Zn4Se2STe [Cm] was studied in HSE06 (remark: doubtful: it includes the strain energy of another functional's geometry), where its Zn₄S₃Te–Zn₄Se₃Te mixing energy (Cm endmembers as reference) equals 5.384 meV atom⁻¹.